Computed values

* Pd3Te2 (space group Cmcm), r2SCAN structure, axes a < c < b: r2SCAN + Boltzmann transport with a constant mean free path (remark: this method missed its lab check; so anisotropic that a polycrystal's value can lie far from the mean) apparent Hall density at T = 295 K based on the magnitude of the average R_H 3.68 ×10²² cm⁻³, μ_H(295 K) per nm of mean free path 1.31 cm2/V·s
* the reaction H2* → 2 H* on Si-terminated tetragonal MoSi2(112) precovered with 9.7 H per nm², 1.24 nm² cell: rev-vdW-DF2 (remark: not checked against measurements; the surface itself rearranges) ΔE_rxn (species adsorbed separately) 0.09 eV
* tungsten adatom on copper (110): transition-state theory on r2SCAN+rVV10 (remark: this method missed its lab check on barriers; the adatom is metastable, as it's lower once it enters or rearranges the surface; functionals disagree on its spin; the prefactor is assumed, and may be tenfold off) exchange rate per path with a surface atom at 25 °C 6e+10 s⁻¹, exchange rate per path with a surface atom at 100 °C 1.3e+11 s⁻¹
* single-silanol-terminated (101) surface of α-cristobalite SiO2 with a hydroxyl density of 4.9 nm⁻², etch step (*O)3Si(OCH3) + HF(g) → (*O)3SiF + CH3OH(g) (HF replacing OCH3), 1.63 nm² cell: r2SCAN+rVV10 (remark: this method missed its lab check on barriers) intrinsic activation barrier (referenced to the adsorbed reactants) 1.13 eV, barrier height relative to the separated reactants 0.37 eV, transition-state energy relative to the adsorbed products 1.27 eV
* M-phase (P21/c) Hf0.5Zr0.5O2 (110) film with 8 layers of metal ions and vacuum on both sides, Hf and Zr in alternate planes, at -1.5% biaxial strain, bare: one-shot HSE06 on r2SCAN+rVV10 orbitals and geometries (remark: not checked against measurements) surface energy γ (mean of both faces, relative to the equally strained crystal) 1.50 J/m^2, energy relative to the unstrained bulk monoclinic (P21/c) phase 455.8 meV per cation, bulk energy change from the unstrained monoclinic (P21/c) phase to the parent crystal at the slab's strain 21.8 meV per cation
* H-passivated Si(100)-2×1 with each dimer atom bonded to one H, reaction [C4H9O3P]H* + MoO2Cl2 → [C4H9O3P]MoO2Cl* + HCl at a full inhibitor layer of butylphosphonic acid (bound by BuPO3H2 + H* → PC4H10O3* + H2; 5.1 per nm²), 1.18 nm² cell, gas at 10 Pa: transition-state theory on HSE06-D3(BJ)//r2SCAN+rVV10 (remark: not checked against measurements; a chelated product may be lower; from a constrained structure, not a true saddle; the products lie above the transition state; with estimated vibrations) log10 of the net rate per site in s⁻¹ at 250 °C, ignoring competing reactions -12.9, log10 of the net rate per site in s⁻¹ at 400 °C, ignoring competing reactions -9.7, log10 of the net rate per site in s⁻¹ at 550 °C, ignoring competing reactions -7.7
* AlAs (space group F-43m), intrinsic SF on (111), under 3% compressive strain along the plane's normal, counting the work against that constant stress, repeated every 45 Å: HSE06 on r2SCAN geometries (remark: not checked against measurements; a shift away from the gap comes only from the repetition) calculated BGN -0.034 eV, valence band edge shift with respect to the perfect crystal -0.002 eV, conduction band offset relative to the perfect crystal (positive upward) 0.032 eV
* H abstraction from Si2H6* forming SiH3SiH2* and H* on Rh(111) functionalized with 1.9 acac per nm², 1.57 nm² cell, acac: acetylacetonate: r2SCAN+rVV10//rev-vdW-DF2 (remark: the same calculation in rev-vdW-DF2 missed its lab check on clean surfaces' barriers; an adsorbed state may be short-lived; only a state on top of the layer, and a chemisorbed one may have been missed; it may split as it lands; the saddle is mainly another motion than the bond's breaking; the slab's lower magnetic state isn't used) forward activation barrier from the adsorbed reactant 0.32 eV
* Co at the Σ13 (31-40)[0001] STGB in hcp Ru, one solute atom per 0.83 nm²: PBEsol (remark: the same calculation in r2SCAN missed its lab check) energy change on moving the solute from a substitutional site in bulk Ru to the most stable segregation site -0.50 eV
* β-Si3N4(0001) with 6.0 NH2 and 6.0 NH per nm², etch step (*N)2(*NH)Si(NH2) + HF(g) + NH3(g) → (*N)(*NH)SiF(NH2) + *NH + NH3(g) (HF breaking the Si-N back bond (to *N), with NH3 as the proton's relay), 1.50 nm² cell: transition-state theory on rev-vdW-DF2//r2SCAN+rVV10 (remark: r2SCAN+rVV10 missed its lab check on barriers) log10 of the rate constant (s⁻¹) from the adsorbed state at 25 °C -16.7, log10 of the rate constant (s⁻¹) from the adsorbed state at 250 °C -4.3, log10 of the rate constant (s⁻¹) from the adsorbed state at 600 °C 2.3
* O2 on clean CoSi2(111) with a Si-Co-Si trilayer termination, coverage 0.91 per nm², intact: RPBE (remark: at best metastable, as a reacted form is lower in r2SCAN+rVV10; a bond of the surface opens) shortest bond length between an O atom of the adsorbate and an Si atom of the surface 1.72 Å
* the reaction Mo(cyclo[CCHCHCHCH])* → Mo* + cyclo[CCHCHCHCH]* on Mo(321): harmonic transition-state theory on optB88-vdW//rev-vdW-DF2 (remark: the same calculation in rev-vdW-DF2 missed its lab check on barriers) log10 of the forward rate coefficient in s⁻¹ at 200 °C 8.2, log10 of the forward rate coefficient in s⁻¹ at 300 °C 9.0, log10 of the forward rate coefficient in s⁻¹ at 400 °C 9.6, log10(k_rev/s⁻¹) at 300 °C, per site at unit coverages 8.9
* SiI2⁺ + I + 2e⁻ channel in electron ionization of gaseous SiI3: ωB97M-V//ωB97X-D3(BJ) (remark: not checked against measurements) 0 K thermochemical limit for the reaction 10.14 eV
* solid Ir(C5H7O3)3 (C5H7O3 has SMILES COC(=O)C=C(C)[O-]), molecular crystal, space group P-1, 2 formula units per primitive cell, hypothetical packing copied from the Al analogue: PBE0-D4//rev-vdW-DF2 (remark: the same calculation in rev-vdW-DF2 missed its lab check on differences between like compounds) static energy of sublimation ΔE_sub, phonons and molecular vibrations excluded 128.8 kJ/mol, heat of sublimation at 298 K (approximated as static energy − 2RT) 123.8 kJ/mol, DFT-D4 dispersion term in the electronic sublimation energy 136.2 kJ/mol
* formation of Mo(OH)* and Cl* from Mo(OH)Cl* on the Mo/N-terminated β-Mo2N(001) slab: rev-vdW-DF2 (remark: this method missed its lab check) forward activation barrier from the adsorbed reactant 0.78 eV
* H interstitial in low-density amorphous InGaZnO4 (5.53 g/cm³), 168-atom sample no. 2: HISS (remark: a learned potential made the glass; the activation energy is too high, to judge by measurements) activation energy for long-range migration out of the deepest trap site, charge +1 1.48 eV
* MgO (space group Fm-3m), C in an interstitial position, neutral, 2 unpaired electrons, 1e20 defects/cm³: PBEsol (partly with r2SCAN force constants) + T-matrix and Boltzmann transport (remark: the same calculation in r2SCAN missed its lab check; leaves out scattering by the defect's spin or reorientation) lattice contribution to thermal conductivity at 300 K including boundary scattering with L_b = 20 nm 15.5 W m-1 K-1, lattice contribution to thermal conductivity at 300 K including boundary scattering with L_b = 100 nm 23.4 W m-1 K-1, lattice contribution to thermal conductivity at 300 K including boundary scattering with L_b = 1000 nm 31.0 W m-1 K-1
* ZnMe2 adsorbed on hydroxylated bixbyite In2O3(111), with 3.4 bridging OH per nm², coverage 0.56 per nm², reacted: split into ZnCH3 (on O) and CH3 (on O), 1 Zn-C bond opened: r2SCAN+rVV10 (remark: not checked against measurements; electrons probably enter the slab's conduction band, so it's sensitive to the cell and method; other products may be lower) reactive adsorption energy from the gas (negative if exothermic) -1.19 eV
* stack of HfO2 (monoclinic, (010) orientation) between TiN(001) electrodes with its oxygen content raised by 7.5 atoms/nm², O atom (bonded to 1 Si at 1.73 Å and 3 Hf at 2.26 to 2.27 Å; bonded to the added Si; 4.4 Å into the monoclinic HfO2(010) from the electrode's outer plane) at Si on Hf's site (3.4 Å into the monoclinic HfO2(010) from the electrode's outer plane) in a stack: LAK ΔSCF on r2SCAN geometries (remark: atoms' shifts narrowly missed their lab check; one small model of the interface; the shift's zero is unsure by a few tenths of an eV) O 1s XPS chemical shift relative to the average binding energy 3–5.5 Å from the metal electrode in defect-free monoclinic HfO2(010) 1.12 eV
* LuCuSn (space group P6_3/mmc), r2SCAN structure: HSE06 + Boltzmann transport with a constant mean free path (remark: the same calculation in r2SCAN missed its lab check; the mean Hall coefficient's sign depends on the scattering that is assumed) ordinary low-field Hall coefficient R_H for B ∥ a at 295 K (negative for electrons) -1.50 ×10⁻¹⁰ m³/C, low-field ordinary Hall coefficient R_H at 295 K for B ∥ c -0.966 ×10⁻¹⁰ m³/C, ordinary Hall coefficient R_0 in the weak-field limit at 295 K, averaged over directions (negative for electron-like carriers) -1.32 ×10⁻¹⁰ m³/C
* near-interface H interstitial in the m-HfO2(001)/a-SiO2 stack, 4.7 Å into the monoclinic HfO2 from interface 1, bonded to 1 O at charge +1, bonded to 3 Hf at charge -1: TASK (remark: one site in one model; shallow levels aren't counted) most stable charge state for E_F at the valence band maximum of monoclinic HfO2 1 e, charge state of lowest formation energy, Fermi level at the CBM of monoclinic HfO2 -1 e
* otherwise clean GaAs(001)-c(4×4)α, reaction H2(g) + CH3* → H* + CH4(g) (exchange with a surface group; the molecule's H atom bonds to the surface group's C atom, and the rest of the molecule stays on the surface) at a surface Ga atom, a neighbouring As bears H, the dimer is the middle one of its block, 1.28 nm² cell: rev-vdW-DF2//r2SCAN+rVV10 (remark: not checked against measurements) reactant adsorption energy (negative if bound) -0.06 eV, energy of reaction between isolated reactants and isolated products -0.26 eV, reaction energy ΔE, separated reactants → adsorbed products (before desorption) -0.40 eV, ΔE_des of the gaseous product 0.14 eV
* sinoite (Si2N2O), Cr on the Si site, in its lowest form at each charge: r2SCAN (remark: the supercell may bias an open shell's anisotropy; not checked against measurements) strain derivative of the formation energy in charge state 0 under tensile biaxial strain in the (001) plane -97 meV/%, strain derivative of the defect formation energy under uniaxial tension along [100], charge state 0 -58 meV/%
* gas-phase reaction Ru2O2F8 → 2 RuOF4: r2SCAN+rVV10//PBE0-D3(BJ) (remark: not checked against measurements) reaction enthalpy for dissociation at 298 K 21.2 kJ/mol